Calculated properties

Formula & Symmetry & Case & Method & Remark & Result \\
\hline
amorphous phase of In-Ga-Zn-O with 1:1:2 cation stoichiometry & - & O atom (bonded to 1 Ga and 2 Zn; 3.20 Å from the defect) at an O vacancy holding one H (charge +1; as H on metal; the missing O was bonded to 1 Ga and 2 Zn; nearest metals Ga at 1.9 Å, Zn at 1.9 Å, Zn at 2.5 Å, Ga at 3.3 Å and Zn at 3.4 Å) & r2SCAN & such values missed their lab check; a learned potential made the glass & C_Q(¹⁷O) 4.69 MHz; asymmetry parameter η of the electric field gradient tensor 0.71 \\
bare monoclinic ZrO2(-111) & - & C atom (bonded to 3 H and C; one of 2 alike) of intact adsorbed acetone, coverage 0.75 per nm² & r²SCAN+rVV10 & a bond of the surface opens & carbon–hydrogen bond length 1.09 Å; interatomic distance between bonded C atoms 1.52 Å; height relative to the topmost heavy atom of the surface before adsorption 2.3 Å \\
α-quartz SiO$_{2}$(10$\bar{1}$0) surface with 7.6 vicinal Si-OH groups per nm² & - & etch step (*O)3Si(OH) + HF(g) + HF(g) → (*O)2SiF(OH) + *OH + HF(g) (HF breaking the Si-O back bond, with a second HF as the proton's relay), 1.31 nm² surface cell & HSE06-D3(BJ)//r²SCAN+rVV10 with a CCSD(T) cluster correction & not checked against measurements; a better way to the gas may need less & E$_{des}$ of the gaseous product 0.68 eV \\
dimerized Si(100) (2×1) with a monolayer of Cl, one on each dimer atom & - & C atom (in C4H11O3P; bonded to 2 H and 2 C; C-C 1.53 Å) of reacted BuPO3H2 (bonded to the surface, from which Cl came loose), surface concentration Γ = 0.42 nm⁻² & PBEsol ΔSCF on r²SCAN+rVV10 geometries & not checked against measurements; other products may be lower & core-level C 1s binding-energy shift (relative to C bonded to 2 H and 2 C in gaseous BuPO3H2, 1.52 and 1.53 Å from its heavy neighbours) -0.17 eV \\
the reaction Al(CH3CH(CH2)CH3)2(dmap)* → Al(CH3CH(CH2)CH3)2* + dmap* on Al/Cu-terminated θ-CuAl2(101) & - & dmap: 1-dimethylamino-2-propoxide & optB88-vdW//rev-vdW-DF2 & the same calculation in rev-vdW-DF2 missed its lab check; the surface itself rearranges; DFT didn't follow the whole path & forward barrier E$_{a}$,fwd, referenced to the adsorbed reactant 1.13 eV; apparent activation energy relative to the gas-phase reactant -0.79 eV \\
amorphous phase of In-Ga-Zn-O with 1:3:6 cation stoichiometry & - & O atom (bonded to 1 In, 1 Ga and 1 Zn; 3.28 Å from the defect) at an O vacancy holding one H (charge -1; as H on metal; the missing O was bonded to 1 In, 1 Ga and 2 Zn; nearest metals Zn at 1.9 Å, Zn at 2.0 Å, Ga at 2.0 Å, In at 2.2 Å and Zn at 2.8 Å) & r2SCAN & such values missed their lab check; a learned potential made the glass; it may ionize in a larger cell; metals trap two of the electrons, and in HSE06 such forms are almost never as stable as charge +1 & C_Q(¹⁷O) 4.83 MHz; asymmetry parameter η of the electric field gradient tensor 0.33 \\
amorphous Ga2O3 & - & Ga atom (bonded to 5 O; 3.66 Å from the defect) at an O vacancy (charge 0; the missing O was bonded to 3 Ga; nearest metals Ga at 1.4 Å, Ga at 1.7 Å, Ga at 2.3 Å, Ga at 3.0 Å and Ga at 3.6 Å) & r2SCAN & not checked against measurements; a learned potential made the glass; with the core hole its sign may differ & initial-state contribution to the Ga 1s binding energy shift from the average over Ga atoms in the defect-free film -0.17 eV; defect-induced initial-state shift in the Ga 1s binding energy of the same atom -0.07 eV \\
amorphous gallium-zinc oxide (1:1 Ga:Zn) & - & Ga atom (bonded to 4 O; 3.64 Å from the defect) at an O vacancy holding one H (charge +1; as H on metal; the missing O was bonded to 1 Ga and 3 Zn; nearest metals Zn at 1.7 Å, Zn at 2.0 Å, Ga at 2.1 Å, Zn at 2.9 Å and Ga at 3.4 Å) & r2SCAN & such values missed their lab check; a learned potential made the glass & ⁷¹Ga quadrupolar coupling constant C_Q -12.6 MHz; asymmetry parameter η of the electric field gradient tensor 0.66 \\
cubic Y2O3 & Ia-3 & Zr on Y's site next to a vacancy of O, charge -1, on the Y site with 6 O at 2.25 to 2.33 Å, atom: Y with 5 O at 2.23 to 2.34 Å, 2.3 Å from the defect & r²SCAN ΔSCF & such values missed their lab check, which had only other elements; the ground state's spin is unsure; less sure, as charge may have moved towards the hole & Y 3d binding energy shift with respect to the corresponding site in the pristine bulk -0.88 eV; Y 3d core-level shift with respect to the site-averaged pristine bulk value -0.90 eV; final-state relaxation contribution to the Y 3d BE shift from the perfect-lattice value at the same site -0.71 eV \\
reaction NiCp2* → Ni(Cp)* + (Cp)* on Ni/Si-terminated NiSi(111) precovered with 3.9 I per nm² & - & surface cell area 1.54 nm² & rev-vdW-DF2 & this method missed its lab check on clean surfaces' barriers; the layer rearranges into a higher form than its reference, and a lower one may exist; DFT didn't follow the whole path; the clean surface's value is doubtful & transition-state energy relative to that on the clean surface, both referenced to the gas phase 0.30 eV \\
amorphous phase of In-Ga-Zn-O with 10:1:1 cation stoichiometry & - & O atom (bonded to 3 In and 1 Zn; 2.99 Å from the defect) at an O vacancy with one H 2.7 Å away (charge -1; as H on metal; the missing O was bonded to 3 In; the metals nearest to the vacant site are Ga at 1.6 Å, In at 2.1 Å, In at 2.1 Å, In at 2.2 Å and In at 3.9 Å) & HSE06 on r²SCAN geometries & such values missed their lab check; a learned potential made the glass; it may ionize in a larger cell; metals trap two of the electrons, and in HSE06 such forms are almost never as stable as charge +1 & C_Q(¹⁷O) -1.93 MHz \\
zinc-blende GaAs & F-43m & interstitial W, charge +2, spin 1, about C3v symmetry, nucleus: Ga with 4 As at 2.44 to 2.48 Å, 4.72 Å from the atom with the most spin, mean of 6 alike & HSE06 & the isotropic part lacks core polarization & smallest-magnitude principal value of the ⁶⁹Ga hyperfine tensor 6.38 MHz; intermediate-magnitude principal value of the ⁶⁹Ga hyperfine tensor 6.49 MHz; principal value of A(⁶⁹Ga) with the greatest magnitude 8.72 MHz \\